Calculated properties

ordered Sn₀.₅Si₀.₁₂₅Ge₀.₃₇₅ (Pm) by DFT-HSE06 → calculated energy gap between occupied and unoccupied states 0.071 eV
HgZn₃S₃Te (112̄0) surface (P3m1), t_film = 8.0 Å by DFT-r2SCAN → calculated band gap 1.73 eV
stannite Cu₂ZnSiTe₄ (I4̄2m), Nb replacing Zn, 1 out of 4 by DFT-PBEsol → substitutional energy 2.10 eV
BaRh₂B₂ (I4/mmm), neutral interstitial H, relative to the pure elements, supercell of 25 atoms by DFT-r2SCAN → formation enthalpy -0.54 eV
Bi₃InSe₆ (Cmc2₁), Cd replacing In, 1 out of 4 by r2SCAN+D3(BJ)-ATM → substitutional energy 1.14 eV
CrFe₂Rh (I4/mmm) by PET-OMat-S (machine-learned potential) → min. optical phonon freq. at Γ (imag. as negative) 162.2 cm⁻¹
TiRh₅ (100) surface (Cmmm), t_film = 5.7 Å by DFT-r2SCAN → surface energy γ 2.70 J m-2
InGa₃TeSe₂S (Pm) by SG4 (remark: doubtful: it includes the strain energy of another functional's geometry) → formation energy -0.42 eV/atom
θ-TaN (P-6m2), (11-20) surface, 8.8 Å film by optB88-vdW → calculated band gap 0.00 eV; vs observed: bulk TaN (ε, hexagonal, P-62m): band gap = 0 eV (a metal, no gap)
HfIr3B4 (P63/m) by r2SCAN+D3(BJ) → density of states within about 0.4 eV of the Fermi energy 0.245 states/eV per atom
InBi₂Te₄ (R3̄m) by rVV10 → formation energy -0.23 eV/atom
ZrMoSe3Te (P3m1), P substituting for Se (site 3 of 3), 1 in 12 by PET-OMat-S (machine-learned potential) (remark: doubtful: it includes the strain energy of another functional's geometry) → substitutional energy 1.15 eV
Y₂FePt₃Ge₄ (P4̄m2), neutral Fe-on-Ge antisite defect (site 3 of 3), 30-atom supercell by DFT-PBEsol (remark: doubtful) → avg. 1NN radial relaxation around the defect (+ outward, − inward) -0.050 Å, maximum host-atom displacement 0.086 Å
YAgSn (P6₃mc) by r2SCAN-L → density of states within about 0.2 eV of the Fermi energy 0.163 states/eV per atom
BaAg5Zn2 (Immm), (100) surface, 10.4 Å film by DFT-r2SCAN → surface energy γ 0.66 J m-2
SnBiTe₃ (P3̄1m) by DFT-HSE06 → calculated band gap 0.41 eV